Simulation summary

Q: What does PBEsol ΔSCF on r2SCAN geometries give for the nitrogen-tin pair (N_O–Sn_In) in bixbyite In2O3 (charge 0, on the In site with 6 O at 2.18 Å, atom: In with 1 N at 2.12 Å and 5 O at 2.17 to 2.27 Å, 2.1 Å from the defect) (remark: such values missed their lab check, which had only other elements)?
A: The In 3d core-level shift relative to the same site in the perfect crystal is -0.27 eV and the In 3d XPS chemical shift vs. the mean of all indium sites in the defect-free crystal is -0.26 eV.

Q: What does LAK ΔSCF on r2SCAN geometries give for the nearest metal to an H on metal at an O vacancy holding one H (charge +1) in non-crystalline InGaZnO4 (remark: not checked against measurements; a learned potential made the glass; without the cell's charged background, about 0.2 eV higher per unit of positive charge; some sites aren't minima in HSE06; some sites include a lasting rearrangement of the glass)?
A: The average In 3d chemical shift at 9 indium sites from the mean indium binding energy in the defect-free film is 0.20 eV, the lowest shift in In 3d core-electron binding energy (ΔCEBE) among 9 indium sites, measured from the indium mean in the defect-free film is -0.05 eV, the Eb(In 3d, highest of 9 In sites) − Eb(In 3d, defect-free film mean) is 0.64 eV, the ΔEB(In 3d) averaged over the 4 sites with a first coordination shell of 4 O and 1 H, measured from the mean In value in the film without defects is 0.35 eV, the ΔEB(In 3d) averaged over the 4 sites with a first coordination shell of 5 O and 1 H, measured from the mean In value in the film without defects is 0.07 eV and the average Zn 2p chemical shift at 17 zinc sites from the mean zinc binding energy in the defect-free film is 0.34 eV.

Q: What does LAK ΔSCF on r2SCAN geometries give for an In atom (with a share of the trapped electrons; neighbours O at 2.21, 2.25, 2.33 and 2.35 Å; nearest metal Ga at 3.17 Å; 1.75 Å from the defect) at an O vacancy (charge 0; the missing O was bonded to 2 In and 1 Ga; nearest metals In at 1.8 Å, In at 2.3 Å, Ga at 2.6 Å, Ga at 3.0 Å and Ga at 3.3 Å) in amorphous In-Ga-Zn-O (In:Ga:Zn = 3:2:1) (remark: not checked against measurements; a learned potential made the glass; it may ionize in a larger cell)?
A: The EB(In 3d) − ⟨EB(In 3d, defect-free film)⟩ is -1.03 eV.

Task: estimate the r2SCAN ΔSCF result for an In atom (neighbours O at 2.13, 2.19, 2.21 and 2.33 Å; H at 1.80 Å; nearest metal Zn at 3.07 Å; 1.8 Å from the defect) at interstitial H (charge -1; as H on metal; nearest metals In at 1.8 Å, In at 2.0 Å, Zn at 3.0 Å, Zn at 3.0 Å and Zn at 3.2 Å) in amorphous In-Ga-Zn-O (In:Ga:Zn = 1:1:4) (remark: not checked against measurements; a learned potential made the glass; usually not the lowest form at this charge; includes a lasting rearrangement of the glass; without the cell's charged background, about 0.2 eV higher per unit of positive charge).
Answer: EB(In 3d) − ⟨EB(In 3d, defect-free film)⟩ 0.23 eV

Q: What does r2SCAN ΔSCF give for a random atom in amorphous In-Ga-Zn-O (In:Ga:Zn = 4:2:3) (defect-free) (remark: not checked against measurements; a learned potential made the glass)?
A: The ΔEB(In 3d) relative to the In average in the defect-free film (mean of 12 sites) is -0.02 eV, the minimum ΔEB(In 3d) over 12 sites, referenced to the mean for In in the defect-free film is -0.48 eV, the XPS binding-energy shift of In 3d from the indium average in the defect-free film (highest value among 12 sites) is 0.31 eV, the 1-standard-deviation spread of the In 3d XPS chemical shift over 12 sites is 0.25 eV, the In 3d XPS binding-energy shift from the element's average in the defect-free film (mean over the 5 sites 5-fold coordinated by O) is 0.10 eV and the In 3d XPS binding-energy shift from the element's average in the defect-free film (mean over the 7 sites 6-fold coordinated by O) is -0.10 eV.

Q: What does r2SCAN ΔSCF give for the phosphorus self-interstitial (P_i) in zinc-blende InP (space group F-43m) (charge -1, atom: In with 4 P at 2.46 to 2.59 Å, 2.5 Å from the defect) (remark: such values missed their lab check, which had only other elements; one k-point can split like atoms by about 0.3 eV)?
A: The In 3d BE shift vs. pristine crystal is -0.60 eV, the initial-state component of the indium 3d XPS chemical shift, referenced to the defect-free host is -0.50 eV and the final-state contribution to the In 3d core-level shift relative to the perfect crystal is -0.10 eV.

Task: estimate the LAK ΔSCF on r2SCAN geometries result for a random atom in amorphous In-Ga-Zn-O (In:Ga:Zn = 1:4:1) (defect-free) (remark: not checked against measurements; a learned potential made the glass).
Answer: XPS binding-energy shift of In 3d from the indium average in the defect-free film (highest value among 4 sites) 0.11 eV, 1-standard-deviation spread of the In 3d XPS chemical shift over 4 sites 0.26 eV, ΔEB(O 1s) relative to the O average in the defect-free film (mean of 16 sites) 0.19 eV, minimum ΔEB(O 1s) over 16 sites, referenced to the mean for O in the defect-free film -0.43 eV, XPS binding-energy shift of O 1s from the oxygen average in the defect-free film (highest value among 16 sites) 1.09 eV and 1-standard-deviation spread of the O 1s XPS chemical shift over 16 sites 0.44 eV

Task: estimate the HSE06 ΔSCF on r2SCAN geometries result for an In atom (with a share of the trapped electrons; neighbours O at 2.12, 2.18, 2.20 and 2.33 Å; nearest metal In at 2.98 Å; 1.92 Å from the defect) at an O vacancy (charge 0; the missing O was bonded to 4 In; nearest metals In at 1.7 Å, In at 1.9 Å, In at 2.4 Å, In at 2.7 Å and In at 3.6 Å) in amorphous In-Ga-Zn oxide (In:Ga:Zn = 2:1:1) (remark: not checked against measurements; a learned potential made the glass).
Answer: EB(In 3d) − ⟨EB(In 3d, defect-free film)⟩ 0.00 eV